Simulation summary

Mg3PdAu2Ga3 (P-62m) | DFT (r2SCAN) | average QTAIM atomic volume of Mg: 5.9 Å³ | average QTAIM atomic volume of Pd: 22.4 Å³ | average QTAIM atomic volume of Au: 29.6 Å³ | average QTAIM atomic volume of Ga: 18.3 Å³
C10H14DyN3O10 (P-1) | r2SCAN+rVV10 | average QTAIM atomic volume of N: 11.3 Å³ | average QTAIM atomic volume of H: 5.6 Å³ | average QTAIM atomic volume of Dy: 12.7 Å³ | average QTAIM atomic volume of C: 9.7 Å³ | average QTAIM atomic volume of O: 14.4 Å³
BaLaNiNbO6 (P1) | r2SCAN+U | average QTAIM atomic volume of Ba: 20.5 Å³ | average QTAIM atomic volume of La: 18.4 Å³ | average QTAIM atomic volume of Ni: 8.8 Å³ | average QTAIM atomic volume of Nb: 8.7 Å³ | average QTAIM atomic volume of O: 12.3 Å³
VCrZn4 (F-43m) | DFT (r2SCAN) | average QTAIM atomic volume of V: 13.3 Å³ | average QTAIM atomic volume of Cr: 14.1 Å³ | average QTAIM atomic volume of Zn: 14.3 Å³
Cs2Th(NO3)6 (P21/c) | DFT (r2SCAN) | average QTAIM atomic volume of Cs: 36.5 Å³ | average QTAIM atomic volume of Th: 16.3 Å³ | average QTAIM atomic volume of N: 5.8 Å³ | average QTAIM atomic volume of O: 15.4 Å³
CuCrGeS4 (Imma) | DFT (r2SCAN) | average QTAIM atomic volume of Cu: 13.7 Å³ | average QTAIM atomic volume of Cr: 9.5 Å³ | average QTAIM atomic volume of Ge: 11.1 Å³ | average QTAIM atomic volume of S: 22.0 Å³
ZrCo2Ge2 (I4/mmm) | DFT (r2SCAN) | average QTAIM atomic volume of Zr: 14.6 Å³ | average QTAIM atomic volume of Co: 12.7 Å³ | average QTAIM atomic volume of Ge: 16.4 Å³
SrNi4SbAs2 (P4/mmm) | DFT (r2SCAN) | average QTAIM atomic volume of Sr: 18.9 Å³ | average QTAIM atomic volume of Ni: 13.7 Å³ | average QTAIM atomic volume of Sb: 20.4 Å³ | average QTAIM atomic volume of As: 23.6 Å³
V6Rh5Pt (Immm) | DFT (r2SCAN) | average QTAIM atomic volume of V: 9.9 Å³ | average QTAIM atomic volume of Rh: 17.1 Å³ | average QTAIM atomic volume of Pt: 19.4 Å³
Mg3Rh2Ag2 (Cmmm) | DFT (r2SCAN) | average QTAIM atomic volume of Mg: 5.4 Å³ | average QTAIM atomic volume of Rh: 25.6 Å³ | average QTAIM atomic volume of Ag: 23.9 Å³
Nb6VAl (Cmmm) | DFT (r2SCAN) | average QTAIM atomic volume of Nb: 18.0 Å³ | average QTAIM atomic volume of V: 13.9 Å³ | average QTAIM atomic volume of Al: 16.1 Å³
Ca2Ni3PdSn4 (P-4m2) | DFT (r2SCAN) | average QTAIM atomic volume of Ca: 14.5 Å³ | average QTAIM atomic volume of Ni: 18.0 Å³ | average QTAIM atomic volume of Pd: 22.4 Å³ | average QTAIM atomic volume of Sn: 24.3 Å³
Li2Hf(BO3)2 (P-3) | r2SCAN+rVV10 | average QTAIM atomic volume of Li: 3.4 Å³ | average QTAIM atomic volume of Hf: 9.8 Å³ | average QTAIM atomic volume of B: 1.6 Å³ | average QTAIM atomic volume of O: 16.0 Å³
ScPdP (Pnma) | DFT (r2SCAN) | average QTAIM atomic volume of Sc: 10.4 Å³ | average QTAIM atomic volume of Pd: 17.7 Å³ | average QTAIM atomic volume of P: 19.2 Å³
Sr3Mg4Pt4 (Immm) | DFT (r2SCAN) | average QTAIM atomic volume of Sr: 18.8 Å³ | average QTAIM atomic volume of Mg: 7.5 Å³ | average QTAIM atomic volume of Pt: 41.1 Å³
C10H10O6 (P-1) | r2SCAN+rVV10 | average QTAIM atomic volume of C: 8.3 Å³ | average QTAIM atomic volume of H: 5.0 Å³ | average QTAIM atomic volume of O: 15.1 Å³
Zr5Fe2Bi (I4/mcm) | DFT (r2SCAN) | average QTAIM atomic volume of Zr: 17.9 Å³ | average QTAIM atomic volume of Fe: 21.6 Å³ | average QTAIM atomic volume of Bi: 33.8 Å³
BeHBr (Cmc21) | r2SCAN+rVV10 | average QTAIM atomic volume of Be: 2.0 Å³ | average QTAIM atomic volume of H: 10.6 Å³ | average QTAIM atomic volume of Br: 36.3 Å³
V2WCr (F-43m) | DFT (r2SCAN) | average QTAIM atomic volume of V: 10.9 Å³ | average QTAIM atomic volume of W: 19.4 Å³ | average QTAIM atomic volume of Cr: 12.3 Å³
LaScIn2 (Fm-3m) | DFT (r2SCAN) | average QTAIM atomic volume of La: 24.5 Å³ | average QTAIM atomic volume of Sc: 15.1 Å³ | average QTAIM atomic volume of In: 33.8 Å³
C6H4Cl2N2NiS (Pmma) | r2SCAN+rVV10 | average QTAIM atomic volume of Ni: 9.7 Å³ | average QTAIM atomic volume of C: 10.3 Å³ | average QTAIM atomic volume of N: 12.2 Å³ | average QTAIM atomic volume of H: 6.0 Å³ | average QTAIM atomic volume of S: 17.7 Å³ | average QTAIM atomic volume of Cl: 26.7 Å³
WMnAl (I4mm) | DFT (r2SCAN) | average QTAIM atomic volume of W: 19.8 Å³ | average QTAIM atomic volume of Mn: 13.4 Å³ | average QTAIM atomic volume of Al: 7.1 Å³
Li2CeFeH8 (P2/m) | DFT (r2SCAN) | average QTAIM atomic volume of Li: 3.2 Å³ | average QTAIM atomic volume of Ce: 19.7 Å³ | average QTAIM atomic volume of Fe: 11.0 Å³ | average QTAIM atomic volume of H: 8.3 Å³
Rh2In3 (Immm) | DFT (r2SCAN) | average QTAIM atomic volume of Rh: 19.8 Å³ | average QTAIM atomic volume of In: 18.0 Å³
TiNiAl2 (P4/mmm) | DFT (r2SCAN) | average QTAIM atomic volume of Ti: 10.9 Å³ | average QTAIM atomic volume of Ni: 18.3 Å³ | average QTAIM atomic volume of Al: 13.4 Å³
Li5GaO4 (Pbca) | DFT (r2SCAN) | average QTAIM atomic volume of Li: 3.0 Å³ | average QTAIM atomic volume of Ga: 9.2 Å³ | average QTAIM atomic volume of O: 17.5 Å³
SrCuBiSb (P4/nmm) | r2SCAN+rVV10 | average QTAIM atomic volume of Sr: 19.8 Å³ | average QTAIM atomic volume of Cu: 15.9 Å³ | average QTAIM atomic volume of Bi: 38.1 Å³ | average QTAIM atomic volume of Sb: 34.0 Å³
Ni6InAl (P4/mmm) | DFT (r2SCAN) | average QTAIM atomic volume of Ni: 12.6 Å³ | average QTAIM atomic volume of In: 13.9 Å³ | average QTAIM atomic volume of Al: 5.1 Å³
TbRhIn (P-62m) | DFT (r2SCAN) | average QTAIM atomic volume of Tb: 17.3 Å³ | average QTAIM atomic volume of Rh: 24.5 Å³ | average QTAIM atomic volume of In: 21.6 Å³
MnPd5Cu2 (I4/mmm) | DFT (r2SCAN) | average QTAIM atomic volume of Mn: 10.9 Å³ | average QTAIM atomic volume of Pd: 15.8 Å³ | average QTAIM atomic volume of Cu: 11.6 Å³
Na2PtBr5 (Cmcm) | r2SCAN+rVV10 | average QTAIM atomic volume of Na: 9.6 Å³ | average QTAIM atomic volume of Pt: 17.9 Å³ | average QTAIM atomic volume of Br: 37.4 Å³
Pd8Al2B (C2/m) | DFT (r2SCAN) | average QTAIM atomic volume of Pd: 16.9 Å³ | average QTAIM atomic volume of Al: 6.3 Å³ | average QTAIM atomic volume of B: 7.2 Å³